First-principles data

| Compound | Space group | System | Theory | Remark | Result |
|---|---|---|---|---|---|
| Sc₂SbSe | Pnma, orthorhombic | Mo_Sb defect, substitution level 1/8 | DFT (PBEsol) | - | energy of substitution 4.52 eV |
| (112̄0) Hf₂CoCuGe₂ surface | P3m1, trigonal | 8.1 Å thick film | DFT (PBEsol) | - | γ_surf 2.16 J m⁻² |
| Rh₃Cu | P6̄m2, hexagonal | V_Rh× defect (next to 12 Rh), 36-atom simulation cell | r²SCAN+SOC | doubtful: the average over energy may be far from the value at the Fermi level itself, and can even change the other way | density of states within about 0.4 eV of the Fermi energy 1.385 states/eV per atom |
| CuSnSb | P3m1 | (11-20) surface, 10.1 Å film | HSE06 hybrid DFT | - | calculated VBM–CBM gap 0.00 eV |
| InSbS | C2/m | - | rVV10 | - | cell volume per atom 30.2 Å^3/atom |
| ε-MoO₃ | - | Cr_Mo defect, substitution level 1/8 | HSE06 hybrid DFT | doubtful: it includes the strain energy of another functional's geometry | energy of substitution 3.06 eV |
| Ba₂N₆BrCl | Pm, monoclinic | - | r2SCAN meta-GGA | - | cell volume per atom 20.1 Å^3/atom |
| NbPd₆Sb | P4/mmm, tetragonal | - | HSE06 hybrid DFT | - | density of states within about 0.4 eV of the Fermi energy 0.415 states/eV per atom |